Relaxed structures from a DFT study of interstitial Li at the intrinsic stacking fault on (111) in AlSb (F-43m)

They can include metastable forms, forms that only their symmetry keeps from distorting, and reference structures, such as a clean host or a free molecule. Many lattices were held, and may come from another functional. Learned potentials proposed many of the starting structures, and made any amorphous part.

A periodic cell with the fault and a point defect at one site (96 Al, 1 Li and 96 Sb atoms, charge +1), relaxed in r2SCAN:
193
Lattice="13.1117 -7.5701 0 0 15.1401 0 0 0 28.5801" pbc="T T T"
Sb 6.558 -3.786 2.658
Sb 10.926 -3.784 2.655
Sb 0 0 2.655
Sb 4.37 0.001 2.653
Sb 8.743 0 2.657
Sb 2.186 3.786 2.655
Sb 6.555 3.784 2.658
Sb 10.926 3.787 2.657
Sb 0 7.57 2.652
Sb 4.369 7.57 2.657
Sb 8.742 7.571 2.653
Sb 2.186 11.357 2.658
Al 8.744 -5.048 3.542
Al 2.186 -1.259 3.542
Al 6.556 -1.261 3.537
Al 10.93 -1.262 3.542
Al 0.001 2.524 3.535
Al 4.369 2.522 3.542
Al 8.742 2.524 3.541
Al 2.183 6.308 3.542
Al 6.557 6.309 3.537
Al 10.926 6.312 3.542
Al 0 10.093 3.536
Al 4.371 10.094 3.542
Sb 2.187 -1.26 6.225
Sb 6.551 -1.26 6.215
Sb 10.93 -1.263 6.224
Sb 0 2.522 6.217
Sb 4.368 2.519 6.225
Sb 8.741 2.522 6.221
Sb 2.182 6.307 6.224
Sb 6.561 6.31 6.216
Sb 10.925 6.31 6.224
Sb 0 10.086 6.215
Sb 4.371 10.092 6.221
Sb 8.744 10.089 6.225
Al 10.934 -6.306 7.11
Al 8.737 -2.522 7.09
Al 2.179 1.264 7.11
Al 6.557 1.261 7.108
Al 10.926 1.261 7.108
Al 0 5.038 7.109
Al 4.375 5.048 7.09
Al 8.741 5.045 7.108
Al 2.186 8.831 7.108
Al 6.556 8.831 7.108
Al 0 12.61 7.089
Al 4.371 12.615 7.108
Sb 10.936 -6.306 9.805
Sb 8.693 -2.499 9.77
Sb 10.926 1.249 9.786
Sb 2.176 1.264 9.805
Sb 6.547 1.263 9.786
Sb 0 5.034 9.804
Sb 8.749 5.049 9.786
Sb 4.418 5.071 9.77
Sb 2.185 8.819 9.786
Sb 6.564 8.833 9.787
Sb 0 12.555 9.768
Sb 4.363 12.619 9.787
Al 10.854 -3.745 10.66
Al 4.372 -0.003 10.702
Al 8.734 0.014 10.693
Al 2.258 3.825 10.661
Al 6.575 3.779 10.693
Al 10.914 3.767 10.693
Al 0 7.57 10.701
Al 4.378 7.584 10.693
Al 8.74 7.567 10.701
Al 2.198 11.337 10.693
Al 6.537 11.35 10.694
Al 0 15.048 10.66
Li 13.11 -5.068 11.945
Sb 10.911 -3.778 13.385
Sb 4.378 -0.006 13.384
Sb 8.743 0.005 13.378
Sb 2.2 3.792 13.385
Sb 6.561 3.777 13.378
Sb 10.918 3.78 13.378
Sb 0 7.576 13.383
Sb 4.369 7.575 13.378
Sb 8.734 7.564 13.383
Sb 6.55 11.348 13.378
Sb 2.193 11.35 13.378
Sb 0 15.116 13.386
Al 8.707 -2.506 14.296
Al 2.203 1.248 14.301
Al 6.557 1.259 14.295
Al 10.925 1.26 14.295
Al 8.74 5.044 14.295
Al -0.001 5.066 14.3
Al 4.404 5.064 14.296
Al 2.185 8.831 14.295
Al 6.554 8.829 14.295
Al 10.908 8.818 14.301
Al 0 12.572 14.297
Al 4.371 12.613 14.296
Sb 10.928 -6.309 16.978
Sb 4.372 -2.525 16.975
Sb 8.743 -2.525 16.974
Sb 2.186 1.261 16.978
Sb 6.557 1.26 16.975
Sb 10.927 1.261 16.975
Sb 0 5.046 16.977
Sb 4.37 5.045 16.974
Sb 8.741 5.045 16.975
Sb 2.186 8.831 16.975
Sb 6.556 8.83 16.975
Sb 0.001 12.616 16.975
Al 10.927 -3.786 17.872
Al 0.001 -0.001 17.872
Al 4.375 -0.003 17.872
Al 8.743 0.001 17.872
Al 2.186 3.785 17.872
Al 6.558 3.783 17.872
Al 10.925 3.784 17.872
Al 0.001 7.573 17.872
Al 4.37 7.57 17.871
Al 8.739 7.567 17.872
Al 2.188 11.354 17.872
Al 6.556 11.353 17.872
Sb 6.556 -3.784 20.543
Sb 10.925 -3.784 20.542
Sb 0 -0.001 20.543
Sb 4.37 0.001 20.543
Sb 8.741 0 20.542
Sb 2.186 3.786 20.542
Sb 6.555 3.786 20.542
Sb 10.927 3.786 20.542
Sb 0 7.57 20.543
Sb 4.371 7.57 20.542
Sb 8.742 7.571 20.543
Sb 2.184 11.355 20.543
Al 8.74 -5.046 21.435
Al 2.186 -1.262 21.435
Al 6.555 -1.261 21.435
Al 10.926 -1.26 21.435
Al 0 2.524 21.432
Al 4.371 2.524 21.435
Al 8.741 2.524 21.432
Al 2.185 6.31 21.435
Al 6.556 6.309 21.434
Al 10.926 6.308 21.435
Al 0 10.094 21.435
Al 4.371 10.094 21.433
Sb 8.742 -5.044 24.108
Sb 2.186 -1.259 24.108
Sb 6.556 -1.259 24.108
Sb 10.927 -1.259 24.108
Sb 0.001 2.526 24.105
Sb 4.371 2.526 24.108
Sb 8.742 2.526 24.106
Sb 2.186 6.311 24.108
Sb 6.557 6.311 24.108
Sb 10.927 6.311 24.108
Sb 0.001 10.096 24.108
Sb 4.371 10.096 24.106
Al 10.928 -6.305 24.995
Al 4.371 -2.521 24.997
Al 8.742 -2.52 24.997
Al 2.186 1.265 24.995
Al 6.557 1.265 24.997
Al 10.927 1.265 24.997
Al 0.001 5.049 24.995
Al 4.372 5.05 24.997
Al 8.742 5.049 24.997
Al 2.187 8.835 24.997
Al 6.556 8.835 24.997
Al 0.001 12.619 24.997
Sb 10.928 -6.305 27.67
Sb 4.372 -2.521 27.672
Sb 8.741 -2.521 27.672
Sb 2.185 1.265 27.67
Sb 6.557 1.264 27.672
Sb 10.927 1.265 27.672
Sb 0.001 5.049 27.67
Sb 4.371 5.05 27.672
Sb 8.741 5.049 27.672
Sb 2.186 8.835 27.672
Sb 6.556 8.834 27.672
Sb 0 12.619 27.672
Al 6.557 -3.783 28.56
Al 10.927 -3.782 28.557
Al 0.001 0.003 28.557
Al 4.371 0.003 28.556
Al 8.743 0.002 28.56
Al 2.186 3.788 28.557
Al 6.556 3.787 28.56
Al 10.927 3.789 28.56
Al 0.001 7.572 28.555
Al 4.37 7.573 28.56
Al 8.742 7.573 28.556
Al 2.186 11.359 28.56

A periodic cell with the fault and a point defect at one site (96 Al, 1 Li and 96 Sb atoms, charge +1), relaxed in r2SCAN:
193
Lattice="13.1117 -7.5701 0 0 15.1401 0 0 0 28.5801" pbc="T T T"
Sb 6.557 -3.782 2.657
Sb 10.928 -3.786 2.657
Sb 0 0.001 2.653
Sb 4.371 0 2.655
Sb 8.741 0.001 2.652
Sb 2.185 3.786 2.654
Sb 6.556 3.786 2.655
Sb 10.925 3.784 2.657
Sb 0.002 7.57 2.657
Sb 4.371 7.57 2.652
Sb 8.739 7.57 2.657
Sb 2.185 11.358 2.657
Al 8.741 -5.046 3.541
Al 2.185 -1.258 3.542
Al 6.557 -1.258 3.542
Al 10.926 -1.261 3.536
Al 0.003 2.522 3.542
Al 4.371 2.524 3.535
Al 8.739 2.522 3.542
Al 2.188 6.308 3.541
Al 6.553 6.308 3.542
Al 10.927 6.309 3.537
Al 0 10.094 3.541
Al 4.371 10.093 3.536
Sb 8.741 -5.047 6.221
Sb 2.184 -1.259 6.224
Sb 6.557 -1.259 6.224
Sb 10.922 -1.26 6.215
Sb 0.002 2.52 6.225
Sb 4.37 2.523 6.217
Sb 8.738 2.52 6.225
Sb 2.188 6.308 6.224
Sb 6.552 6.307 6.224
Sb 10.93 6.31 6.216
Sb 0 10.093 6.221
Sb 4.37 10.087 6.215
Al 10.926 -6.309 7.107
Al 8.741 -2.525 7.107
Al 13.108 -2.522 7.091
Al 2.192 1.265 7.11
Al 6.549 1.265 7.11
Al 10.927 1.261 7.107
Al 4.37 5.039 7.11
Al 8.744 5.048 7.091
Al 2.184 8.832 7.107
Al 6.557 8.832 7.107
Al -0.001 12.616 7.108
Al 4.37 12.611 7.09
Sb 10.933 -6.306 9.786
Sb 8.732 -2.521 9.786
Sb 13.064 -2.499 9.77
Sb 2.194 1.265 9.806
Sb 6.545 1.264 9.805
Sb 10.917 1.264 9.786
Sb 4.369 5.035 9.804
Sb 8.785 5.07 9.771
Sb 2.184 8.821 9.786
Sb 6.555 8.82 9.786
Sb 0.006 12.62 9.786
Sb 4.369 12.559 9.769
Al 10.907 -3.79 10.693
Al 4.37 -0.088 10.661
Al 8.742 -0.003 10.7
Al 13.103 0.015 10.693
Al 2.114 3.825 10.662
Al 6.623 3.823 10.662
Al 10.943 3.781 10.692
Al 4.369 7.571 10.7
Al 8.747 7.584 10.692
Al 13.109 7.568 10.701
Al 2.172 11.338 10.693
Al 6.567 11.338 10.692
Li 4.362 2.501 11.993
Sb 6.562 -3.789 13.378
Sb 10.919 -3.792 13.378
Sb 4.369 -0.027 13.388
Sb 8.748 -0.006 13.383
Sb 2.166 3.794 13.387
Sb 6.571 3.793 13.386
Sb 10.931 3.778 13.378
Sb 0 7.575 13.378
Sb 4.369 7.577 13.383
Sb 8.738 7.575 13.377
Sb 13.103 7.564 13.383
Sb 2.176 11.35 13.378
Al 8.741 -2.526 14.295
Al 13.074 -2.505 14.297
Al 2.165 1.248 14.302
Al 6.573 1.248 14.301
Al 10.926 1.26 14.295
Al 13.109 5.044 14.295
Al 4.369 5.067 14.301
Al 8.775 5.065 14.297
Al 2.183 8.831 14.295
Al 6.555 8.831 14.295
Al 10.924 8.829 14.295
Al 4.369 12.57 14.298
Sb 4.369 -2.524 16.976
Sb 8.741 -2.525 16.975
Sb 2.185 1.261 16.979
Sb 6.555 1.261 16.978
Sb 10.926 1.261 16.975
Sb 0 5.045 16.975
Sb 4.37 5.046 16.978
Sb 8.74 5.045 16.974
Sb 13.11 5.046 16.975
Sb 2.184 8.831 16.975
Sb 6.555 8.831 16.975
Sb 10.925 8.831 16.975
Al 6.557 -3.786 17.872
Al 10.924 -3.787 17.872
Al 4.37 -0.001 17.872
Al 8.744 -0.003 17.872
Al 2.185 3.785 17.872
Al 6.556 3.785 17.872
Al 10.927 3.783 17.872
Al 0 7.571 17.872
Al 4.37 7.574 17.872
Al 8.74 7.571 17.871
Al 13.107 7.567 17.872
Al 2.182 11.354 17.872
Sb 6.554 -3.785 20.542
Sb 10.926 -3.784 20.542
Sb 0 0.001 20.543
Sb 4.37 -0.001 20.542
Sb 8.74 0.001 20.543
Sb 2.184 3.786 20.542
Sb 6.556 3.786 20.542
Sb 10.925 3.786 20.542
Sb -0.001 7.569 20.542
Sb 4.37 7.569 20.543
Sb 8.741 7.569 20.542
Sb 2.185 11.355 20.543
Al 8.741 -5.047 21.432
Al 13.11 -5.046 21.435
Al 2.184 -1.262 21.435
Al 6.556 -1.262 21.435
Al 10.925 -1.261 21.434
Al 4.37 2.524 21.432
Al 8.741 2.524 21.435
Al 2.184 6.309 21.435
Al 6.556 6.309 21.434
Al 10.926 6.309 21.434
Al -0.001 10.094 21.432
Al 4.37 10.093 21.434
Sb 8.741 -5.044 24.106
Sb 2.185 -1.259 24.108
Sb 6.556 -1.26 24.108
Sb 10.926 -1.259 24.108
Sb 0 2.526 24.108
Sb 4.371 2.526 24.105
Sb 8.741 2.526 24.108
Sb 2.185 6.311 24.108
Sb 6.556 6.311 24.108
Sb 10.927 6.311 24.108
Sb 0 10.096 24.106
Sb 4.371 10.096 24.108
Al 10.926 -6.306 24.996
Al 4.371 -2.521 24.997
Al 8.742 -2.521 24.997
Al 2.186 1.265 24.995
Al 6.556 1.265 24.995
Al 10.927 1.264 24.996
Al 0 5.05 24.997
Al 4.371 5.049 24.995
Al 8.742 5.05 24.996
Al 2.185 8.835 24.996
Al 6.557 8.835 24.996
Al 0 12.619 24.997
Sb 10.926 -6.306 27.672
Sb 4.371 -2.521 27.672
Sb 8.742 -2.521 27.672
Sb 2.186 1.265 27.67
Sb 6.555 1.265 27.67
Sb 10.928 1.264 27.672
Sb 0 5.049 27.672
Sb 4.371 5.049 27.67
Sb 8.741 5.049 27.672
Sb 2.185 8.835 27.672
Sb 6.556 8.835 27.672
Sb -0.001 12.619 27.672
Al 6.557 -3.781 28.559
Al 10.928 -3.783 28.559
Al 0.001 0.003 28.556
Al 4.371 0.003 28.557
Al 8.741 0.003 28.555
Al 2.186 3.788 28.557
Al 6.556 3.788 28.557
Al 10.926 3.787 28.559
Al 0.002 7.572 28.559
Al 4.371 7.572 28.555
Al 8.74 7.573 28.559
Al 2.185 11.359 28.559

A periodic cell with the fault and a point defect at one site (96 Al, 1 Li and 96 Sb atoms, charge +1), relaxed in r2SCAN:
193
Lattice="13.1117 -7.5701 0 0 15.1401 0 0 0 28.5801" pbc="T T T"
Al 8.747 -0.004 -0.003
Al 8.732 7.566 -0.003
Al 2.184 11.363 -0.003
Al 2.183 3.783 0.102
Sb 6.554 -3.784 2.665
Sb 10.925 -3.78 2.662
Sb 0.002 -0.001 2.662
Sb 4.366 -0.001 2.662
Sb 8.738 0.002 2.667
Sb 13.107 0 2.662
Sb 2.184 3.786 2.74
Sb 6.555 3.79 2.662
Sb 10.925 3.786 2.666
Sb 4.372 7.57 2.662
Sb 8.74 7.572 2.667
Sb 2.184 11.355 2.667
Al 13.09 -5.057 3.574
Al 8.739 -5.044 3.558
Al 6.554 -1.261 3.557
Al 10.922 -1.258 3.561
Al 4.39 2.513 3.574
Al 8.74 2.526 3.558
Al 13.109 2.525 3.558
Al 2.184 6.333 3.574
Al 6.557 6.312 3.562
Al 10.925 6.309 3.557
Al 4.37 10.095 3.557
Al 2.184 13.877 3.561
Sb 8.742 -5.043 6.23
Sb 13.109 -5.046 6.242
Sb 2.186 -1.259 6.232
Sb 6.555 -1.259 6.23
Sb 10.926 -1.258 6.232
Sb 4.375 2.524 6.242
Sb 8.741 2.527 6.23
Sb 2.186 6.315 6.242
Sb 6.557 6.312 6.233
Sb 10.928 6.311 6.229
Sb 0 10.095 6.23
Sb 4.371 10.095 6.23
Al 4.372 -2.522 7.121
Al 8.74 -2.52 7.121
Al 13.11 -2.519 7.125
Al 2.186 1.263 7.125
Al 6.561 1.262 7.127
Al 10.927 1.266 7.121
Al 8.743 5.05 7.121
Al 4.373 5.051 7.125
Al 2.186 8.84 7.128
Al 6.557 8.836 7.121
Al 10.923 8.832 7.127
Al 0 12.619 7.121
Sb 10.926 -6.307 9.798
Sb 4.372 -2.522 9.794
Sb 8.742 -2.521 9.794
Sb 2.187 1.264 9.796
Sb 6.56 1.263 9.798
Sb 10.927 1.265 9.794
Sb 0.001 5.049 9.796
Sb 4.373 5.049 9.796
Sb 8.744 5.049 9.794
Sb 2.187 8.836 9.799
Sb 6.558 8.835 9.794
Sb 0.001 12.618 9.794
Al 6.558 -3.782 10.691
Al 10.927 -3.783 10.689
Al 0.002 0.001 10.689
Al 4.373 0.001 10.689
Al 8.745 0.001 10.693
Al 2.187 3.787 10.69
Al 6.559 3.787 10.689
Al 10.928 3.788 10.691
Al 0.001 7.573 10.689
Al 4.373 7.573 10.689
Al 8.741 7.572 10.693
Al 2.187 11.359 10.693
Sb 6.558 -3.784 13.378
Sb 10.928 -3.784 13.376
Sb 0.002 0.001 13.375
Sb 4.372 0.001 13.375
Sb 8.744 0.001 13.379
Sb 2.187 3.786 13.377
Sb 6.558 3.787 13.375
Sb 10.929 3.787 13.378
Sb 0.001 7.572 13.376
Sb 4.373 7.571 13.376
Sb 8.742 7.571 13.379
Sb 2.187 11.358 13.379
Al 10.929 -6.307 14.27
Al 4.373 -2.522 14.275
Al 8.743 -2.523 14.275
Al 2.187 1.262 14.271
Al 6.557 1.263 14.27
Al 10.929 1.263 14.275
Al 0.001 5.048 14.271
Al 4.373 5.048 14.271
Al 8.743 5.047 14.275
Al 2.187 8.832 14.27
Al 6.557 8.833 14.275
Al 0.001 12.619 14.275
Sb 10.928 -6.308 16.958
Sb 4.372 -2.522 16.964
Sb 8.743 -2.525 16.964
Sb 2.187 1.26 16.96
Sb 6.556 1.262 16.958
Sb 10.929 1.262 16.964
Sb 0 5.047 16.96
Sb 4.373 5.047 16.96
Sb 8.741 5.045 16.964
Sb 2.187 8.83 16.958
Sb 6.555 8.831 16.964
Sb 0 12.618 16.964
Al 8.741 0 17.845
Al 2.187 3.784 17.839
Al 8.744 7.571 17.846
Al 2.186 11.353 17.845
Al 6.557 -3.785 17.853
Al 10.929 -3.787 17.851
Al 0 0.002 17.851
Al 4.373 0.002 17.851
Al 6.556 3.782 17.851
Al 10.927 3.785 17.853
Al 0.004 7.569 17.851
Al 4.369 7.569 17.851
Sb 10.926 -3.79 20.532
Sb 4.372 0 20.532
Sb 8.734 0.002 20.523
Sb 2.184 3.783 20.52
Sb 6.554 3.78 20.532
Sb 10.925 3.783 20.532
Sb 0.002 7.569 20.532
Sb 4.366 7.569 20.532
Sb 8.746 7.572 20.523
Sb 13.108 7.57 20.532
Sb 2.184 11.345 20.522
Sb 6.555 11.353 20.531
Al 6.556 -1.265 21.419
Al 10.921 -1.261 21.393
Al 0.006 2.525 21.412
Al 4.362 2.525 21.412
Al 8.742 2.522 21.419
Al 13.11 2.523 21.419
Al 2.184 6.299 21.412
Al 6.559 6.309 21.394
Al 10.924 6.305 21.419
Al 4.371 10.093 21.419
Al 8.738 10.092 21.419
Al 2.184 13.871 21.392
Sb 8.747 -5.043 24.098
Sb 6.545 -1.259 24.098
Sb 10.865 -1.23 24.074
Sb 0.005 2.523 24.106
Sb 4.36 2.522 24.106
Sb 8.731 2.527 24.098
Sb 13.109 2.51 24.098
Sb 2.183 6.296 24.107
Sb 6.612 6.339 24.075
Sb 10.933 6.311 24.099
Sb 4.37 10.079 24.098
Sb 2.184 13.802 24.072
Al 8.718 -2.529 25.005
Al 13.02 -2.474 24.958
Al 2.183 1.146 24.956
Al 6.558 1.258 25.009
Al 10.916 1.28 25.005
Al 8.76 5.042 25.005
Al 13.095 5.026 25.005
Al 4.457 5.095 24.959
Al 2.184 8.832 25.008
Al 6.562 8.849 25.005
Al 10.921 8.828 25.01
Al 4.384 12.596 25.004
Li 2.18 3.756 25.898
Sb 4.369 -2.522 27.676
Sb 8.741 -2.524 27.677
Sb 2.184 1.265 27.667
Sb 6.562 1.257 27.678
Sb 10.926 1.26 27.676
Sb 0.005 5.042 27.667
Sb 4.361 5.041 27.667
Sb 8.737 5.045 27.677
Sb 13.11 5.048 27.677
Sb 2.184 8.84 27.677
Sb 6.552 8.829 27.677
Sb 10.917 8.827 27.678
Al 10.92 -3.796 28.571
Al 4.382 0 28.57
Al 6.558 3.774 28.57
Al 10.924 3.785 28.576
Al 0.006 7.58 28.57
Al 4.362 7.578 28.57
Al 13.097 7.57 28.57
Al 6.555 11.354 28.576

A periodic cell with the fault and a point defect at one site (96 Al, 1 Li and 96 Sb atoms, charge +1), relaxed in r2SCAN:
193
Lattice="13.1117 -7.5701 0 0 15.1401 0 0 0 28.5801" pbc="T T T"
Li 2.172 1.237 1.755
Sb 10.917 -3.781 2.655
Sb 4.413 -0.027 2.676
Sb 8.749 0.003 2.654
Sb 13.102 0.003 2.654
Sb 2.185 3.827 2.675
Sb 6.564 3.789 2.654
Sb 10.926 3.771 2.654
Sb 13.063 7.541 2.678
Sb 4.378 7.573 2.654
Sb 8.73 7.575 2.654
Sb 2.185 11.343 2.654
Sb 6.555 11.342 2.654
Al 13.083 -5.034 3.58
Al 6.613 -1.298 3.583
Al 10.927 -1.262 3.565
Al 4.397 2.537 3.58
Al 8.74 2.52 3.565
Al 6.554 6.308 3.565
Al 10.864 6.271 3.584
Al 2.184 6.369 3.581
Al -0.001 10.092 3.565
Al 4.37 10.092 3.565
Al 8.741 10.092 3.566
Al 2.184 13.845 3.581
Sb 13.11 -5.048 6.245
Sb 2.183 -1.262 6.246
Sb 6.554 -1.262 6.246
Sb 10.923 -1.261 6.236
Sb 4.369 2.523 6.245
Sb 8.742 2.523 6.235
Sb 13.11 2.52 6.236
Sb 2.184 6.306 6.246
Sb 6.556 6.31 6.235
Sb 10.925 6.308 6.247
Sb 4.369 10.09 6.235
Sb 8.737 10.094 6.236
Al 8.743 -2.526 7.135
Al 13.104 -2.52 7.133
Al 2.184 1.262 7.137
Al 6.56 1.264 7.133
Al 10.925 1.261 7.132
Al 8.736 5.044 7.134
Al 13.11 5.039 7.133
Al 4.375 5.05 7.133
Al 2.184 8.835 7.134
Al 6.554 8.831 7.132
Al 10.918 8.834 7.133
Al 4.369 12.61 7.133
Sb 10.923 -6.308 9.803
Sb 8.738 -2.523 9.804
Sb 13.109 -2.523 9.803
Sb 2.183 1.262 9.805
Sb 6.553 1.262 9.802
Sb 10.924 1.262 9.802
Sb 4.368 5.048 9.803
Sb 8.738 5.047 9.804
Sb 13.109 5.047 9.803
Sb 2.183 8.832 9.803
Sb 6.553 8.832 9.802
Sb 4.368 12.617 9.803
Al 6.553 -3.785 10.7
Al 10.924 -3.784 10.701
Al 4.369 0 10.7
Al 8.739 0.001 10.7
Al 13.109 0.001 10.7
Al 2.183 3.787 10.7
Al 6.553 3.786 10.7
Al 10.924 3.785 10.7
Al 4.369 7.571 10.7
Al 8.738 7.571 10.7
Al 13.108 7.57 10.7
Al 2.183 11.355 10.701
Sb 13.11 -7.57 13.383
Sb 6.554 -3.785 13.384
Sb 10.925 -3.785 13.384
Sb 4.369 0 13.383
Sb 8.739 0.001 13.383
Sb 13.11 0 13.383
Sb 2.183 3.785 13.383
Sb 6.554 3.785 13.384
Sb 10.925 3.785 13.383
Sb 4.369 7.57 13.383
Sb 8.739 7.57 13.383
Sb 2.184 11.355 13.384
Al 10.924 -6.308 14.282
Al 4.369 -2.523 14.282
Al 8.739 -2.523 14.281
Al 13.11 -2.523 14.282
Al 2.183 1.262 14.281
Al 6.554 1.262 14.282
Al 10.925 1.262 14.282
Al 4.369 5.047 14.282
Al 8.739 5.047 14.281
Al 13.11 5.047 14.282
Al 2.183 8.832 14.282
Al 6.554 8.832 14.282
Sb 10.927 -6.308 16.967
Sb 4.371 -2.523 16.967
Sb 8.741 -2.523 16.967
Sb 2.185 1.262 16.967
Sb 6.556 1.262 16.967
Sb 10.927 1.262 16.967
Sb 0 5.047 16.967
Sb 4.371 5.047 16.967
Sb 8.742 5.047 16.967
Sb 2.186 8.831 16.967
Sb 6.556 8.832 16.967
Sb 0 12.617 16.967
Al 6.557 -3.785 17.857
Al 10.927 -3.785 17.856
Al 0 0 17.856
Al 4.371 0 17.856
Al 8.742 0 17.856
Al 2.186 3.785 17.856
Al 6.557 3.785 17.856
Al 10.927 3.785 17.856
Al 0.001 7.57 17.857
Al 4.371 7.57 17.856
Al 8.742 7.57 17.856
Al 2.186 11.355 17.856
Sb 6.557 -3.783 20.532
Sb 10.925 -3.782 20.531
Sb 0 0.002 20.532
Sb 4.373 0.002 20.532
Sb 8.742 0.002 20.532
Sb 2.186 3.788 20.532
Sb 6.558 3.788 20.531
Sb 10.927 3.787 20.532
Sb 0 7.573 20.532
Sb 4.371 7.573 20.532
Sb 8.741 7.572 20.532
Sb 2.186 11.355 20.531
Al 8.742 -5.045 21.418
Al 2.187 -1.261 21.411
Al 6.559 -1.26 21.416
Al 10.928 -1.259 21.418
Al -0.001 2.526 21.412
Al 4.373 2.526 21.412
Al 8.742 2.525 21.418
Al 2.186 6.312 21.416
Al 6.556 6.311 21.418
Al 10.926 6.31 21.416
Al 0 10.096 21.417
Al 4.372 10.096 21.418
Sb 8.741 -5.045 24.096
Sb 13.101 -5.038 24.093
Sb 6.561 -1.262 24.096
Sb 10.927 -1.258 24.096
Sb 4.382 2.531 24.094
Sb 8.744 2.525 24.096
Sb 2.186 6.314 24.095
Sb 6.557 6.311 24.096
Sb 10.924 6.308 24.095
Sb 0 10.094 24.096
Sb 4.372 10.094 24.096
Sb 2.186 13.866 24.093
Al 2.186 1.262 24.913
Al 4.379 -2.524 24.981
Al 8.746 -2.523 24.984
Al 6.563 1.259 24.981
Al 10.928 1.264 24.985
Al 8.739 5.047 24.984
Al 13.106 5.046 24.981
Al 0.002 5.056 24.981
Al 4.37 5.055 24.981
Al 2.187 8.837 24.984
Al 6.557 8.834 24.985
Al 10.922 8.829 24.981
Sb 2.186 1.261 27.612
Sb 10.916 -6.301 27.662
Sb 8.742 -2.523 27.663
Sb 13.103 -2.517 27.662
Sb 6.567 1.269 27.662
Sb 10.927 1.262 27.665
Sb 8.742 5.047 27.663
Sb 4.381 5.053 27.662
Sb 2.186 8.832 27.663
Sb 6.556 8.832 27.665
Sb 0 12.605 27.662
Sb 4.372 12.605 27.662
Al 4.4 -0.016 28.537
Al 2.186 3.816 28.537
Al 13.082 7.553 28.537
Al 6.563 -3.787 28.557
Al 10.924 -3.782 28.559
Al 8.746 -0.004 28.557
Al 6.561 3.788 28.559
Al 10.921 3.783 28.557
Al 0.002 7.576 28.557
Al 4.37 7.576 28.557
Al 8.737 7.567 28.557
Al 2.186 11.351 28.559
